| Compound | Symmetry | Theory | Density [g cm⁻³] | Cohesive energy per atom [eV per atom] |
|---|---|---|---|---|
| InFeMg<sub>3</sub>N<sub>4</sub> | P2/m | r²SCAN | 4.56 | 4.03 |